Simulation summary

Formula & Space group & System & Method & Remark & Result \\
\hline
Al adatom on Al-terminated D023 Al3Zr(001) & - & lowest-energy termination, no surface reconstruction & r2SCAN & not checked against measurements; this ideal face wouldn't be stable in equilibrium & Vineyard attempt frequency 1.3 THz; magnitude of the saddle's imaginary frequency 0.5 THz \\
Cu adatom on Al/Cu-terminated D513 Cu2Al3(11-20) & - & bulk-terminated surface & r2SCAN & not checked against measurements; this ideal face wouldn't be stable in equilibrium; the path runs obliquely to this direction & Vineyard attempt frequency (across [001]) 4.1 THz; magnitude of the saddle's imaginary frequency (across [001]) 1.8 THz \\
Cu vacancy on Al-terminated C2/m CuAl(11-1) & - & lowest-energy p(1×1) displacement pattern found for the top atoms, Miller indices for β = 125° & r2SCAN & not checked against measurements; its lowest form is Al vacancy plus Al on Cu's site; a lower path may exist; this form of the face wouldn't be stable in equilibrium & Vineyard attempt frequency (along [1-10]) 22 THz; magnitude of the saddle's imaginary frequency (along [1-10]) 1.9 THz \\
V_Ir on IrSi(011) (MnP prototype, Si termination) & - & lowest-energy termination, no surface reconstruction & r2SCAN & not checked against measurements; the perfect crystal would probably distort at 0 K; a lower path may exist; the crystal distorts easily, so it may depend on the cell & Vineyard attempt frequency (across [100]) 380 THz; magnitude of the saddle's imaginary frequency (across [100]) 2.5 THz \\
the Al adatom on Al/Pt-terminated fluorite PtAl2(110) & - & ideal cut & r2SCAN & not checked against measurements; this ideal face wouldn't be stable in equilibrium & Vineyard attempt frequency (across [-110]) 34 THz; magnitude of the saddle's imaginary frequency (across [-110]) 1.2 THz \\
V_Zr on ZrSi(010) (CrB prototype, Si termination) & - & lowest-energy termination, no surface reconstruction & r2SCAN & not checked against measurements; uses lower magnetic states in which it wasn't relaxed & Vineyard attempt frequency (across [001]) 4.3 THz; magnitude of the saddle's imaginary frequency (across [001]) 2.5 THz \\
the Al vacancy on Al/Ni-terminated CsCl-type NiAl(110) & - & ideal cut & r2SCAN & not checked against measurements & Vineyard attempt frequency (along [001]) 18 THz; magnitude of the saddle's imaginary frequency (along [001]) 3.9 THz \\
Al$_{4}$Ca & I4/mmm & V_Al-V_Ca divacancy & r2SCAN & not checked against measurements; a lower path may exist; an unusually small prefactor, for which the harmonic approximation is untested & Vineyard attempt frequency (in the basal plane) 0.055 THz \\
adatom in the Mo/bcc-Mo(110) system & - & bulk-terminated surface & r2SCAN & not checked against measurements & Vineyard attempt frequency (along [001]) 3.1 THz; magnitude of the saddle's imaginary frequency (along [001]) 2.0 THz \\
missing Cu atom in the fcc Cu(331) surface & - & bulk-terminated surface & r2SCAN & not checked against measurements & Vineyard attempt frequency (across [-110]) 290 THz; magnitude of the saddle's imaginary frequency (across [-110]) 1.9 THz \\
Si adatom on Si/Ti-terminated C54 TiSi2(100) & - & ideal cut, with a the shortest axis and c the longest & r2SCAN & not checked against measurements; a lower path may exist; this ideal face wouldn't be stable in equilibrium; the path runs obliquely to this direction & Vineyard attempt frequency (across [0-11]) 33 THz; magnitude of the saddle's imaginary frequency (across [0-11]) 1.9 THz \\
the Al vacancy on Li-terminated L12 Al3Li(100) & - & top atoms shifted to the lowest form found in the cut's own cell & r2SCAN & not checked against measurements; this form of the face wouldn't be stable in equilibrium & Vineyard attempt frequency 26 THz; magnitude of the saddle's imaginary frequency 2.5 THz \\
V_Ru on Ru$_{2}$Al$_{3}$(001) (Os$_{2}$Al$_{3}$ prototype, Al termination) & - & lowest-energy termination, no surface reconstruction & r2SCAN & not checked against measurements; uses lower magnetic states in which it wasn't relaxed & Vineyard attempt frequency 65 THz; magnitude of the saddle's imaginary frequency 3.3 THz \\
the Pt adatom on Si-terminated I4/mmm Pt2Si(001) & - & ideal cut, lowest-energy termination & r2SCAN & not checked against measurements; this ideal face wouldn't be stable in equilibrium & Vineyard attempt frequency 0.13 THz; magnitude of the saddle's imaginary frequency 1.1 THz \\
Al vacancy on Al-terminated D513 Ni2Al3(10-10) & - & lowest-energy termination, no surface reconstruction & r2SCAN & not checked against measurements & Vineyard attempt frequency (along [010]) 38 THz; magnitude of the saddle's imaginary frequency (along [010]) 1.6 THz \\
Pd$_{2}$Si & P$\bar{6}$2m & vacant Pd site ($\mathrm{Va_{Pd}}$) & r2SCAN & not checked against measurements; the vibrations may not be converged with the k-points; the crystal distorts easily, so it may depend on the cell; may be far off, as the crystal is nearly unstable; an unusually small prefactor, for which the harmonic approximation is untested & Vineyard attempt frequency (in the basal plane) 0.00024 THz \\